SnS-type GeSe monolayer, at +4% strain along the armchair axis with the other axis held, in a form with no polar shift, on the polar form's lattice / LDA (remark: not checked against measurements) / energy relative to the polar form 89.68 meV per 4-atom cell
an SnS-type monolayer of GeS, in a form with no polar shift, on its own relaxed lattice / r2SCAN+rVV10 (remark: not checked against measurements) / energy relative to the polar form 250.13 meV per 4-atom cell
1L-SnS (SnS-type), at +4% strain along the zigzag axis with the other axis held, in a form with no polar shift, on the polar form's lattice / PBEsol (remark: not checked against measurements; the polar form is unstable) / energy relative to the polar form 5.71 meV per 4-atom cell
SnS-type SnTe monolayer, second-lowest form kept from a search in a 2×2 cell, on the polar form's lattice, space group Cmm2 / r2SCAN+rVV10 (remark: not checked against measurements; only roughly relaxed, and may have returned to the polar or another known form) / energy relative to the polar form 17.00 meV per 4-atom cell / magnitude of the electrostatic potential step across it 0.000 V / thickness between its outer atomic planes 3.07 Å
SnS-type SnSe monolayer, at +4% strain along the zigzag axis with the other axis held, in a form with no polar shift, on the polar form's lattice / r2SCAN (remark: not checked against measurements) / energy relative to the polar form 167.64 meV per 4-atom cell